According to transition-state theory on r²SCAN+rVV10, the reaction HfCl4 → HfCl3* + Cl* at a full inhibitor layer of (dimethylamino)trimethylsilane (bound by SiMe3(NMe2) + H* → SiC3H9* + C2H7N; 3.4 per nm²), less one molecule per cell, on amorphous InGaZnO4 with 6.9 OH per nm² (1.16 nm² cell, gas at 10 Pa) (remark: not checked against measurements; from a constrained structure, not a true saddle; one patch of a glass that a learned potential made; the slab has a lower form; the top may be a constrained point on the way into the layer; with estimated vibrations) has an Ea(from adsorbed state, 250 °C) in the Arrhenius rate law of 0.09 eV, a lg(A/s⁻¹) for the forward reaction of the adsorbed reactant, T = 250 °C of 12.1, a log10(k/s⁻¹) from the adsorbed state at 250 °C of 11.3, a log10 of the backward rate constant (s⁻¹) at 250 °C of -1.6 and a log10 of the gross forward rate per site in s⁻¹ at 250 °C, not corrected for the reverse reaction of 2.7.
At the HSE06 on r²SCAN geometries level, an O atom (bonded to 4 Zn; 3.16 Å from the defect) at interstitial H (charge -1; as a hydroxyl; nearest metals Zn at 2.4 Å, In at 2.5 Å, Zn at 2.6 Å, In at 2.6 Å and Zn at 2.8 Å) in amorphous indium zinc oxide with an atomic In:Zn ratio of 1:3 (remark: such values missed their lab check; a learned potential made the glass; metals trap two of the electrons, and in HSE06 such forms are almost never as stable as charge +1; includes a lasting rearrangement of the glass) shows an electric quadrupole coupling constant C_Q of the O-17 nucleus of 2.42 MHz.
At the CCSD(T) with measured sublimation enthalpies level, the reaction MoBr4(g) + 2 Al(CH3)3(g) → Mo(s) + 2 Al(CH3)Br2(g) + 2 C2H6(g) shows a ΔrH(298 K) of -5.68 eV.
At the r²SCAN-D4//ωB97X-D3(BJ) level, gaseous Mo(NtBu)(NMe2) (name: (tert-butylimido)(dimethylamido)molybdenum) (remark: not checked against measurements; a ground state's spin is unsure) shows an IE_ad of 6.15 eV.